DFT results

1. clean TiN(100), reaction [C4H4N]* + MoO2Cl2 → Cl* + [C4H4N]MoO2Cl* at a full inhibitor layer of pyrrole (bound by pyrrole → C4H4N* + ½ H2; 3.9 per nm²), 1.78 nm² cell: r2SCAN+rVV10 (remark: its electronic state is in doubt; other bonds change too) qB(reacting Ti, TS) from Bader charge analysis 1.97 e, qB(reacting N, TS) from Bader charge analysis -1.31 e, qB(reacting Mo, TS) from Bader charge analysis 2.33 e, qB(reacting Cl, TS) from Bader charge analysis -0.62 e
2. HfO2 in non-crystalline form, reaction Hf-O + NH3 → Hf-NH2 + H-O of one molecule with one Hf-O bond, at one 2.04 Å bond picked as typical, with the attacked Hf bonded to 6 O, and the leaving O to 3 Hf at angles of 103° and 140° to the bond: r2SCAN on r2SCAN+rVV10 geometries (remark: not checked against measurements; a learned potential made the glass; other bonds change too; the search is unsure in glasses with a metal; counted from a lower form of the glass) reactant complex energy with respect to the isolated molecule and the empty glass 0.63 eV
3. electron-attachment-induced fragmentation of vapor-phase ICN into CI⁻ and neutral N, parent molecule: cyanogen iodide: r2SCAN-D4//ωB97X-D3(BJ) (remark: not checked against measurements) thermochemical threshold Eth(0 K) 6.15 eV
4. amorphous In-Ga mixed oxide with a molar In-to-Ga ratio of 1:1, In atom (bonded to 5 O at 2.09 to 2.17 Å), defect-free, quenched sample 1: LAK on r2SCAN geometries (remark: such values missed their lab check, which had only other elements; a learned potential made the glass) ¹¹⁵In C_Q 263 MHz
5. gas-phase oxidative addition Ru(C2H5)Cp(CO) + SiH4 → RuH(C2H5)(SiH3)Cp(CO): r2SCAN-D4//ωB97X-D3(BJ) (remark: the same calculation in ωB97M-V missed its lab check on activation energies; part of the path wasn't followed, so the barrier may be higher) enthalpy barrier at 298 K with respect to the free reactants on the singlet potential energy surface 46.4 kJ/mol
6. α-aluminum oxide, P(O), charge 0, spin 1/2, about C2 symmetry, nucleus: O with 4 Al at 1.85 to 1.95 Å, 2.95 Å from the atom with the most spin, mean of 2 alike: DD-PBE0 on HSE06 geometries Fermi contact hyperfine coupling a_iso of ¹⁷O -8.03 MHz, anisotropic ¹⁷O hyperfine coupling constant b (A∥ = a + 2b) -2.31 MHz, ¹⁷O CQ -2.48 MHz, Voronoi spin population of the atom 0.015 electrons
7. Ar–Co pair (neutral atoms, isolated), lowest electronic state found, classical scattering by the repulsive part of the potential, Ar striking Co at rest, by laboratory energy: scalar-relativistic r2SCAN (remark: not checked against measurements) nuclear stopping cross-section εn at an incident energy of 168 eV 246 eV Å², nuclear stopping cross-section εn at an incident energy of 503 eV 435 eV Å², nuclear stopping cross-section εn at an incident energy of 1678 eV 774 eV Å², nuclear stopping cross-section εn at an incident energy of 5034 eV 1100 eV Å²
8. MeNH2 adsorbed on bare Ru(0001), coverage 0.99 per nm², intact: vdW-DF2 minimum N-Ru distance between adsorbate N and surface Ru 2.31 Å
9. diamond cubic Si in Fd-3m, interstitial vanadium (V, which isn't a vacancy), charge 0, spin 5/2, about Td symmetry, nucleus: Si with 4 Si at 2.31 to 2.41 Å and 1 V at 2.49 Å, 2.49 Å from the atom with the most spin, mean of 4 alike: DFT-HSE06 (remark: the ground state is unsure) Voronoi spin population of the atom 0.166 electrons, spin-up minus spin-down s occupation in the atom's PAW sphere -0.003 electrons, p-projected spin magnetization within the atom's PAW sphere 0.031 electrons, atomic d spin population ρd (PAW sphere) 0.013 electrons
10. clean Cu(111) surface, C atom (in C4H13AlN; bonded to 2 H, N and C) of reacted AlH3(NEtMe2) (split into C4H13AlN (on Cu) and H (on Cu)), coverage 1.14 per nm²: PBEsol ΔSCF on r2SCAN+rVV10 geometries (remark: not checked against measurements; other products may be lower; the hole is probably overscreened in this small cell) core-level C 1s binding-energy shift (relative to C bonded to 2 H, N and C in gaseous AlH3(NEtMe2), after adding the adsorbate-free surface's work function) -0.85 eV
11. gas-phase dissociative ionization e⁻ + Mo(MeCp)(NO) → Mo(NO) + MeCp⁺ + 2 e⁻: r2SCAN-D4//ωB97X-D3(BJ) (remark: not checked against measurements; a ground state's spin is unsure) thermochemical threshold Eth(0 K) 11.20 eV
12. IGZO in #10, Hf(In)–v(Zn) complex, Ga and Zn ordered in rows, charge 0, spin 1/2, on the In site with 6 O at a mean 2.19 Å, about C1 symmetry, nucleus: O with 1 Hf at 2.00 Å and 2 In at 2.11 Å, 3.06 Å from the atom with the most spin: DD-PBE0 on HSE06 geometries (remark: this charge is never the stable one; the sign means little, as η is near 1) ¹⁷O CQ 3.28 MHz
13. amorphous Ga-Zn mixed oxide with a molar Ga-to-Zn ratio of 1:5, Ga atom (bonded to 4 O; 3.73 Å from the defect) at an O vacancy holding one H (charge -1; as H on metal; the missing O was bonded to 4 Zn; nearest metals Zn at 1.4 Å, Zn at 1.6 Å, Zn at 1.8 Å, Zn at 2.2 Å and Zn at 3.6 Å): DFT-r2SCAN (remark: such values missed their lab check; a learned potential made the glass; metals trap two of the electrons, and in HSE06 such forms are almost never as stable as charge +1) ⁷¹Ga quadrupole coupling constant (C_Q) 11.4 MHz, electric-field-gradient (EFG) asymmetry η 0.29
14. Ru–Lu pair (neutral atoms, isolated), lowest electronic state found, relative to the separate atoms: scalar-relativistic CCSD(T) (remark: not checked against measurements) two-body interaction energy at 1.4 Å separation 23.61 eV, two-body interaction energy at 2 Å separation -3.288 eV
15. Cl on O's site in amorphous In-Ga-Zn oxide (In:Ga:Zn = 1:4:1), at an O site originally bonded to Ga at 1.91 Å, Zn at 1.92 Å, In at 2.44 Å: DFT-r2SCAN (remark: a learned potential made the glass; not checked against measurements; one site in one model) O vacancy filling energy relative to ½Cl2 (q = 0 empty, q = +1 filled, EF at the CBM, negative if exothermic) -2.77 eV, O vacancy filling energy relative to ½Cl2 (q = +2 empty, q = +1 filled, EF at the CBM, negative if exothermic) -2.13 eV
16. 1T-SnS2 (monolayer, free-standing), defect: Cl adatom: DFT-HSE06 (remark: not checked against measurements) neutral defect formation energy referenced to Cl2 gas 0.82 eV
17. amorphous SiO2 with 4.1 F per nm², ligand transfer F* + Hhfac → hfac* + HF, which hands hfac to a top Si atom (originally bonded to 3 O and 1 F), 1.45 nm² cell: HSE06-D3(BJ)//r2SCAN+rVV10 (remark: r2SCAN+rVV10 missed its lab check on barriers; a lower path may exist; one patch of a glass that a learned potential made) barrier height measured from the adsorbed state 1.58 eV, saddle-point energy relative to the separated reactants 0.98 eV, reverse reaction barrier with the products still adsorbed 0.48 eV, overall energy barrier, desorption included (largest energy rise from any state to any later state) 1.58 eV
18. one Cs atom on suspended graphene containing a single C vacancy: r2SCAN+rVV10 (remark: this method missed its lab check) E_sheet + E_free atom − E_sheet+atom at the most stable site 2.78 eV, ETS − E_free atom for penetration through the sheet 7.97 eV, formation energy at the most stable site, referenced to bulk Cs -2.01 eV, transition-state energy for passing through the sheet, relative to bulk Cs 8.74 eV, energy of the lowest-energy site referenced to the adatom on the pristine sheet -1.04 eV, energy at the top of the pass-through path measured from the adatom state on the pristine monolayer 9.71 eV
19. intermetallic Li2CuSn in #216, r2SCAN structure: r2SCAN with spin–orbit coupling ρ₀λ product (constant mean free path approximation) 11.3 ×10⁻¹⁶ Ω m²
20. WO2Cl(OH)2(H2O)⁻ (aq), distorted octahedral, singlet: ωB97M-V/SMD//B3LYP-D4 with no outer waters HOMO level -10.021 eV, energy of the lowest unoccupied molecular orbital (which may be diffuse) 0.755 eV, Gibbs energy of solvation in a continuum solvent -284.1 kJ/mol, electric dipole moment μ (centre-of-mass origin) 7.29 D
21. amorphous Ga-Zn mixed oxide with a molar Ga-to-Zn ratio of 1:2, Ga atom (neighbours O at 1.79, 1.83, 1.92 and 1.93 Å; nearest metal Zn at 2.93 Å; 2.41 Å from the defect) at interstitial H (charge +1; as a hydroxyl; nearest metals Ga at 2.4 Å, Zn at 2.5 Å, Zn at 2.6 Å, Ga at 2.8 Å and Zn at 3.1 Å): LAK ΔSCF on r2SCAN geometries (remark: not checked against measurements; a learned potential made the glass; without the cell's charged background, about 0.2 eV higher per unit of positive charge) Ga 2p BE shift vs. mean Ga BE of the defect-free film 0.47 eV
22. GaN(0001) surface with spectator H adatoms away from the reaction site, reaction NH3(g) + CH3* → NH2* + CH4(g) (exchange with a surface group; the molecule's H atom bonds to the surface group's C atom, and the rest of the molecule stays on the surface) at a surface Sc atom next to Ga, H on three top atoms in four, a neighbouring Ga bears H, 1.05 nm² cell: ωB97M-V//r2SCAN+rVV10 (remark: not checked against measurements) ΔE‡ (from the adsorbed state) 0.62 eV, ΔETS with reactants at infinite separation as reference -1.43 eV, reverse activation barrier measured from the adsorbed final state 1.14 eV
23. amorphous Ga-Zn mixed oxide with a molar Ga-to-Zn ratio of 2:1, metal with a share of the trapped electrons at an O vacancy holding one H (charge -1; with two electrons trapped on metals): HSE06 ΔSCF on r2SCAN geometries (remark: not checked against measurements; a learned potential made the glass; without the cell's charged background, about 0.2 eV higher per unit of positive charge; some sites include a lasting rearrangement of the glass; most sites are probably less stable than at charge +1) mean Ga 2p core-level binding-energy shift over 11 Ga sites (relative to the Ga mean in the defect-free film) -0.51 eV, lowest shift in Ga 2p core-electron binding energy (ΔCEBE) among 11 gallium sites, measured from the gallium mean in the defect-free film -0.92 eV, Ga 2p core-level binding energy shift relative to the Ga average in the defect-free film (maximum over 11 sites where the atom is Ga) -0.20 eV
24. gas-phase dissociative ionization e⁻ + Ti(OEt)4 → Ti(OEt)3⁺ + OEt + 2 e⁻: r2SCAN-D4//ωB97X-D3(BJ) (remark: not checked against measurements; a structure keeps a stray imaginary mode) thermochemical threshold Eth(0 K) 10.26 eV
25. perovskite SrTiO3, (001) film clamped to the lattice of LaNiO3, space group I4cm, pseudocubic axes a ≤ b: PBEsol on r2SCAN+rVV10 geometries (remark: this method missed its lab check) electronic contribution to the permittivity along a 6.22, ε^∞_bb 6.22, ε∞ (E ∥ c) 5.67
26. zinc-blende InP in F-43m, Hf on In's site, charge +1, no free-carrier scattering, 1e20 defects/cm³: PBEsol (partly with r2SCAN force constants) + T-matrix and Boltzmann transport (remark: the same calculation in r2SCAN missed its lab check on dopants that give free carriers; the defect's scattering is probably a little low) drop in κ_lat at T = 300 K 54 %, extra thermal resistivity at T = 300 K 23 m K/kW
27. Ar–Zn pair (neutral atoms, isolated), lowest electronic state found: scalar-relativistic r2SCAN relative energy E_rel of the second-lowest vs. the lowest electronic configuration found at 0.35 Å 0.68 eV, relative energy E_rel of the second-lowest vs. the lowest electronic configuration found at 0.4 Å 0.30 eV, relative energy E_rel of the second-lowest vs. the lowest electronic configuration found at 0.6 Å 0.54 eV
28. gas-phase reaction [CuI]2 → 2 CuI: a collision-limit estimate on CCSD(T)//PBE0-D3(BJ) (remark: not checked against measurements) upper-limit estimate of log10(k∞ / s⁻¹) at T = 200 °C -10.0, upper-limit estimate of log10(k∞ / s⁻¹) at T = 300 °C -5.3, upper-limit estimate of log10(k∞ / s⁻¹) at T = 400 °C -2.0
29. the reaction CCN* → CN* + C* on Si-terminated IrSi(011) (axes b < a < c): rev-vdW-DF2 (remark: not checked against measurements) reaction energy with each species adsorbed separately 0.74 eV
30. gas-phase reaction In(OMe)3 + H2O → In(OH)(OMe)2 + MeOH: ωB97M-V//PBE0-D3(BJ) (remark: not checked against measurements) heat of reaction at 298 K (ΔH, negative if exothermic) -5.8 kJ/mol, reaction free energy at 298 K and 1 bar -12 kJ/mol, reaction free energy at 500 K and 1 bar -18 kJ/mol, reaction free energy at 700 K and 1 bar -24 kJ/mol
31. gaseous Ti(GeH3)Cl3, name: trichloro(germyl)titanium: PBE0-D3(BJ)//ωB97X-D3(BJ) (remark: not checked against measurements) vertical ionization energy 9.48 eV, first adiabatic ionization energy (cation relaxes to a rearranged structure) 8.03 eV, vertical first electron affinity 2.18 eV, adiabatic electron affinity EA_ad 2.76 eV, VDE (anion) 3.13 eV
32. gas-phase reaction Mo(C6H6)(CO)3 → Mo(C6H6)(CO)2 + CO: r2SCAN+rVV10//PBE0-D3(BJ) (remark: the same calculation in ωB97M-V missed its lab check) ΔH_rxn at 298 K 243.3 kJ/mol